Computed values

Within rev-vdW-DF2, YCu6Ga6 [C2/m, #12] is found to have an electronic density of states near the Fermi level (within about 0.4 eV) of 0.263 states/eV per atom.
Within SG4, gallium-site aluminum in CuGaGe [F-43m, #216] (1-in-8 replacement) is found to have an electronic density of states near the Fermi level (within about 0.4 eV) of 0.334 states/eV per atom.
Pb substituting for Ti in TiAu4 [C2/m] (1 in 6) was studied in TM, where its electronic density of states near the Fermi level (within about 0.4 eV) equals 0.510 states/eV per atom.
Within GGA-PBEsol, Au substituting for Pt (next to 8 Cr and 4 Pt) in Cr5Pt3 [Cmmm] (1 in 12) (remark: doubtful) is found to have an electronic density of states near the Fermi level (within about 0.4 eV) of 0.833 states/eV per atom, a spin polarisation near the Fermi level of 8.68 %, a total magnetization of the cell of 10.94 Bohr magnetons and a largest local magnetic moment (spin contribution) of 2.366 Bohr magnetons.
Within DFT-LDA, gold-site cadmium in NbAu2 [P6/mmm, #191] (1-in-18 replacement) is found to have an electronic density of states near the Fermi level (within about 0.4 eV) of 0.473 states/eV per atom.
Manganese-site iron (next to 4 Co and 4 Mn) in inverse Heusler Mn2CoGa [F-43m, #216] (1-in-16 replacement) was studied in r2SCAN meta-GGA, where its electronic density of states near the Fermi level (within about 0.4 eV) equals 0.354 states/eV per atom, its spin polarisation near the Fermi level equals 12.31 %, its total magnetization of the cell equals 65 Bohr magnetons and its largest local magnetic moment (spin contribution) equals 3.704 Bohr magnetons.
Within r²SCAN+rVV10, a neutral scandium antisite on the nickel site in ScNi2Au [P4/mmm, #123] (32 atoms/cell) (remark: doubtful) is found to have an electronic density of states near the Fermi level (within about 0.4 eV) of 0.334 states/eV per atom.
Titanium-site tungsten (site 1 of 3) in Ti4Ni3 [R-3, #148] (1-in-16 replacement) was studied in DFT-LDA, where its electronic density of states near the Fermi level (within about 0.4 eV) equals 1.263 states/eV per atom.